Task: estimate the DFT-HSE06 result for Pd_Mo in 2H-MoSe2 (remark: this charge state isn't settled).
Answer: distance from the Pd atom to its nearest neighbour, Se (charge +1) 2.44 Å, displacement of the Pd atom from the lattice site (charge +1) 0.41 Å, distance from the Pd atom to its nearest neighbour, Se (charge 0) 2.41 Å, displacement of the Pd atom from the lattice site (charge 0) 0.59 Å, distance from the Pd atom to its nearest neighbour, Se (charge -1) 2.41 Å and displacement of the Pd atom from the lattice site (charge -1) 0.62 Å